AuInSe2 in P42/m by r2SCAN+rVV10 → per-axis rms displacement of Au atoms from equilibrium at 0 K 0.045 Å, per-axis rms displacement of In atoms from equilibrium at 0 K 0.050 Å, per-axis rms displacement of Se atoms from equilibrium at 0 K 0.050 Å
CaO₄Ti₂ in Cmcm, #63 by r2SCAN+U → per-axis rms displacement of Ca atoms from equilibrium at 0 K 0.045 Å, per-axis rms displacement of Ti atoms from equilibrium at 0 K 0.039 Å, per-axis rms displacement of O atoms from equilibrium at 0 K 0.053 Å
LaY7O12 in C2/c by DFT-r2SCAN → per-axis rms displacement of La atoms from equilibrium at 0 K 0.033 Å, per-axis rms displacement of Y atoms from equilibrium at 0 K 0.034 Å, per-axis rms displacement of O atoms from equilibrium at 0 K 0.055 Å
N₂S₂SeY₄ in C2/m, #12 by DFT-r2SCAN → per-axis rms displacement of Y atoms from equilibrium at 0 K 0.037 Å, per-axis rms displacement of N atoms from equilibrium at 0 K 0.055 Å, per-axis rms displacement of Se atoms from equilibrium at 0 K 0.039 Å, per-axis rms displacement of S atoms from equilibrium at 0 K 0.054 Å
ScNbIr2Bi2 in Pmn21 by DFT-r2SCAN → per-axis rms displacement of Sc atoms from equilibrium at 0 K 0.043 Å, per-axis rms displacement of Nb atoms from equilibrium at 0 K 0.033 Å, per-axis rms displacement of Ir atoms from equilibrium at 0 K 0.029 Å, per-axis rms displacement of Bi atoms from equilibrium at 0 K 0.029 Å
Rb3KTl2Cl6 in C2/m by r2SCAN+rVV10 → per-axis rms displacement of Rb atoms from equilibrium at 0 K 0.057 Å, per-axis rms displacement of K atoms from equilibrium at 0 K 0.067 Å, per-axis rms displacement of Tl atoms from equilibrium at 0 K 0.048 Å, per-axis rms displacement of Cl atoms from equilibrium at 0 K 0.070 Å
Ag₂MgS₄Si in I-42m, #121 by DFT-r2SCAN → per-axis rms displacement of Ag atoms from equilibrium at 0 K 0.056 Å, per-axis rms displacement of Mg atoms from equilibrium at 0 K 0.063 Å, per-axis rms displacement of Si atoms from equilibrium at 0 K 0.049 Å, per-axis rms displacement of S atoms from equilibrium at 0 K 0.054 Å
S₄V₂Zn in Ima2, #46 by DFT-r2SCAN → per-axis rms displacement of Zn atoms from equilibrium at 0 K 0.045 Å, per-axis rms displacement of V atoms from equilibrium at 0 K 0.043 Å, per-axis rms displacement of S atoms from equilibrium at 0 K 0.048 Å
spinel Co₃Se₄ by DFT-r2SCAN → per-axis rms displacement of Co atoms from equilibrium at 0 K 0.039 Å, per-axis rms displacement of Se atoms from equilibrium at 0 K 0.037 Å
Cr₈GaS₁₆Zn₃ in R3m, #160 by DFT-r2SCAN → per-axis rms displacement of Zn atoms from equilibrium at 0 K 0.045 Å, per-axis rms displacement of Ga atoms from equilibrium at 0 K 0.041 Å, per-axis rms displacement of Cr atoms from equilibrium at 0 K 0.041 Å, per-axis rms displacement of S atoms from equilibrium at 0 K 0.047 Å
Ba₂O₃Pb in P-1, #2 by DFT-r2SCAN → per-axis rms displacement of Ba atoms from equilibrium at 0 K 0.039 Å, per-axis rms displacement of Pb atoms from equilibrium at 0 K 0.035 Å, per-axis rms displacement of O atoms from equilibrium at 0 K 0.069 Å
PdAlCrO6 in P42nm by DFT-r2SCAN → per-axis rms displacement of Pd atoms from equilibrium at 0 K 0.027 Å, per-axis rms displacement of Al atoms from equilibrium at 0 K 0.043 Å, per-axis rms displacement of Cr atoms from equilibrium at 0 K 0.035 Å, per-axis rms displacement of O atoms from equilibrium at 0 K 0.050 Å
NaO₂Y in C2/c, #15 by DFT-r2SCAN → per-axis rms displacement of Na atoms from equilibrium at 0 K 0.065 Å, per-axis rms displacement of Y atoms from equilibrium at 0 K 0.034 Å, per-axis rms displacement of O atoms from equilibrium at 0 K 0.056 Å
NaCl-type InP by DFT-r2SCAN → per-axis rms displacement of In atoms from equilibrium at 0 K 0.041 Å, per-axis rms displacement of P atoms from equilibrium at 0 K 0.058 Å
B19 MoRh in Pmma by DFT-r2SCAN → per-axis rms displacement of Mo atoms from equilibrium at 0 K 0.033 Å, per-axis rms displacement of Rh atoms from equilibrium at 0 K 0.031 Å
SrBiO2F in P21/m by DFT-r2SCAN → per-axis rms displacement of Sr atoms from equilibrium at 0 K 0.041 Å, per-axis rms displacement of Bi atoms from equilibrium at 0 K 0.033 Å, per-axis rms displacement of O atoms from equilibrium at 0 K 0.062 Å, per-axis rms displacement of F atoms from equilibrium at 0 K 0.070 Å
NaCdPO4 in Pnma by DFT-r2SCAN → per-axis rms displacement of Na atoms from equilibrium at 0 K 0.065 Å, per-axis rms displacement of Cd atoms from equilibrium at 0 K 0.038 Å, per-axis rms displacement of P atoms from equilibrium at 0 K 0.041 Å, per-axis rms displacement of O atoms from equilibrium at 0 K 0.059 Å
alpha-GaGeTe by r2SCAN+rVV10 → per-axis rms displacement of Ga atoms from equilibrium at 0 K 0.046 Å, per-axis rms displacement of Ge atoms from equilibrium at 0 K 0.043 Å, per-axis rms displacement of Te atoms from equilibrium at 0 K 0.041 Å
NbO-type NW by DFT-r2SCAN → per-axis rms displacement of W atoms from equilibrium at 0 K 0.026 Å, per-axis rms displacement of N atoms from equilibrium at 0 K 0.048 Å
CaFe₂O₄ in Cmcm, #63 by r2SCAN+U → per-axis rms displacement of Ca atoms from equilibrium at 0 K 0.045 Å, per-axis rms displacement of Fe atoms from equilibrium at 0 K 0.040 Å, per-axis rms displacement of O atoms from equilibrium at 0 K 0.054 Å
Bi₂HfNi₄Sb₂Zr₂ in I-42m, #121 by DFT-r2SCAN → per-axis rms displacement of Hf atoms from equilibrium at 0 K 0.030 Å, per-axis rms displacement of Zr atoms from equilibrium at 0 K 0.034 Å, per-axis rms displacement of Ni atoms from equilibrium at 0 K 0.040 Å, per-axis rms displacement of Bi atoms from equilibrium at 0 K 0.031 Å, per-axis rms displacement of Sb atoms from equilibrium at 0 K 0.033 Å
SrIn3 in P63/mmc by DFT-r2SCAN → per-axis rms displacement of Sr atoms from equilibrium at 0 K 0.048 Å, per-axis rms displacement of In atoms from equilibrium at 0 K 0.048 Å
CaF₇Ta in P2₁/m, #11 by DFT-r2SCAN → per-axis rms displacement of Ca atoms from equilibrium at 0 K 0.053 Å, per-axis rms displacement of Ta atoms from equilibrium at 0 K 0.031 Å, per-axis rms displacement of F atoms from equilibrium at 0 K 0.064 Å
Ge₂P₂S₆ in P2₁/c, #14 by DFT-r2SCAN → per-axis rms displacement of Ge atoms from equilibrium at 0 K 0.053 Å, per-axis rms displacement of P atoms from equilibrium at 0 K 0.048 Å, per-axis rms displacement of S atoms from equilibrium at 0 K 0.059 Å